DFT results

harmonic transition-state theory on rev-vdW-DF2 gives MoO(OH)* dissociation to MoO2* + H* at the (321) surface of molybdenum (remark: this method missed its lab check on barriers) a log10 of the rate constant of the forward reaction in s⁻¹ at 200 °C of 10.2, a log10 of the rate constant of the forward reaction in s⁻¹ at 300 °C of 10.6, a log10 of the rate constant of the forward reaction in s⁻¹ at 400 °C of 11.0 and a log10 of the reverse reaction rate per site in s⁻¹ at unit coverages and 300 °C of -1.9.
r2SCAN+rVV10 predicts that HfO2 with the monoclinic P21/c structure, Mg acceptors on 6.25% of the cation sublattice, O-site vacancies (3.12%) providing charge compensation (in-plane lattice fixed to the polar phase's (111) plane at +2% biaxial strain, most stable orientation of this phase, one Hf30Mg2O62 special quasirandom structure) has a mean Bader charge on Mg atoms of 1.77 e, a mean Bader charge on Hf atoms of 2.71 e and a mean Bader charge on O atoms of -1.37 e.
scalar-relativistic ωB97M-V gives an isolated neutral H–Na atom pair (lowest electronic state found, head-on collision, vs. center-of-mass energy) (remark: not checked against measurements) a distance of closest approach at 1000 eV of 0.0943 Å.
PBEsol predicts that the Rh vacancy on Rh-terminated Pnma Rh2Si(100) (lowest-energy termination, no surface reconstruction) (remark: the same calculation in r2SCAN missed its lab check on pure metals' adatoms; a lower path may exist; a lower form of the defect may exist) has an energy barrier to migration at right angles to [010] of 2.42 eV and a sum of formation and migration energies for diffusion across [010], stoichiometric composition at 300 °C of 2.66 eV.
ωB97X-D3(BJ) gives the transition state of the gas-phase ligand exchange WOCl4 + SiH3N(CH3)2 → WO(N(CH3)2)Cl3 + SiH3Cl (singlet PES) an imag. freq. (abs. value) of 194 cm⁻¹ and a net Hirshfeld charge on the first reactant moiety of -0.01 e.
HSE06 (relaxed in HSE06) predicts that H_i in amorphous InGaZnO4 generated with a cooling rate of 270 K/ps (168-atom model no. 3) (remark: a learned potential made the glass; the activation energy is too high, to judge by measurements) has a long-range migration barrier from the lowest-energy site, charge state +1 of 1.57 eV.
PBEsol predicts that polar orthorhombic (Pca21) HfO2 with In on 6.25% of the cation sites and compensating vacancies on 1.56% of the O sites ((001) film at -2% biaxial strain, one quasi-random Hf30In2O63 cell, single domain, axis 1 the long one and 3 along the polarization as counted from fluorite) (remark: not checked against measurements) has a stiffness coefficient C44 of 88 GPa, a stiffness coefficient C55 of 93 GPa and a stiffness coefficient C66 of 133 GPa.
r2SCAN+rVV10 predicts that substitutional Sn on the Bi site in freestanding BiOCl monolayer (remark: one charge is never the lowest in HSE06 (negative U); such values missed their lab check) has a charge-state transition level (0/+1) referenced to the VBM of 1.91 eV, a charge-state transition level (0/+1) under the CBM of 1.28 eV, a defect level ε(+1/0) with respect to the vacuum level of -5.80 eV, a charge-state transition level (-1/0) referenced to the VBM of 1.58 eV, a charge-state transition level (-1/0) under the CBM of 1.61 eV and a defect level ε(0/-1) with respect to the vacuum level of -6.13 eV.